Computed values

We ran PET-OMat-S (machine-learned potential) on PtNiAl3 (P3m1, trigonal) and found that its G_VRH is 75.75 GPa, its Hill Young's modulus EH is 192.5 GPa, its elastic stiffness coefficient c11 is 227.4 GPa, its elastic stiffness coefficient c12 is 97.71 GPa, its elastic stiffness coefficient c13 is 80.85 GPa and its elastic stiffness coefficient c33 is 287.9 GPa.

When SiGe (Pmc21) is calculated with DFT (PBE), the G_VRH is 54.91 GPa and the Hill Young's modulus EH is 132.4 GPa.

When ScBiGa2O6 (R3, rhombohedral) is calculated with SevenNet-0+D3(BJ) (machine-learned potential), the G_VRH is 62.09 GPa, the Hill Young's modulus EH is 162.8 GPa, the elastic stiffness coefficient c11 is 271.6 GPa, the elastic stiffness coefficient c12 is 138.8 GPa, the elastic stiffness coefficient c13 is 84.14 GPa and the elastic stiffness coefficient c33 is 181.1 GPa.

When ordered Sn0.5Si0.5C (R3m, rhombohedral) is calculated with PET-OMat-S (machine-learned potential), the G_VRH is 118.0 GPa, the Hill Young's modulus EH is 283.1 GPa, the elastic stiffness coefficient c11 is 323.5 GPa, the elastic stiffness coefficient c12 is 75.82 GPa, the elastic stiffness coefficient c13 is 57.74 GPa and the elastic stiffness coefficient c33 is 382.1 GPa.

When Cs3NbO8 (I-42m, tetragonal) is calculated with DFT (PBEsol), the G_VRH is 11.56 GPa, the Hill Young's modulus EH is 30.71 GPa, the elastic stiffness coefficient c11 is 63.78 GPa, the elastic stiffness coefficient c12 is 22.38 GPa and the elastic stiffness coefficient c13 is 15.64 GPa.

We ran rigid-ion Morse (force field) on TiSiO4 (F-43m, cubic) and found that its G_VRH is 34.33 GPa, its Hill Young's modulus EH is 93.19 GPa, its elastic stiffness coefficient c11 is 132.8 GPa, its elastic stiffness coefficient c12 is 96.77 GPa, its elastic stiffness coefficient c44 is 52.78 GPa and its Poisson's ratio (Voigt–Reuss–Hill average) is 0.357.

When CuGaSn2O6 (R3, rhombohedral) is calculated with SevenNet-0 (machine-learned potential), the G_VRH is 48.88 GPa, the Hill Young's modulus EH is 131.7 GPa, the elastic stiffness coefficient c11 is 262.6 GPa, the elastic stiffness coefficient c12 is 141.2 GPa, the elastic stiffness coefficient c13 is 89.33 GPa and the elastic stiffness coefficient c33 is 173.3 GPa.

We ran MACE-MPA-0 (machine-learned potential) on ordered Ta0.25Nb0.75P (P1, triclinic) (P1 atomic arrangement with 50% mixed pairs) and found that its G_VRH is 115.0 GPa, its Hill Young's modulus EH is 291.1 GPa, its highest Gamma-point phonon wavenumber of the calculated cell is 306.2 cm⁻¹ and its relative energy vs. Cm ordering is 2.536 meV/atom.